Compound, Space group, Theory, Average bond length from Ir to its 8 closest atoms [Å]
La8IrRuZn6, Cmmm, r2SCAN meta-GGA, 3.155
Mo2CoIr2Si4, Imm2, r2SCAN meta-GGA, 2.501
Co2Ir3Al5, C2/m, r2SCAN meta-GGA, 2.552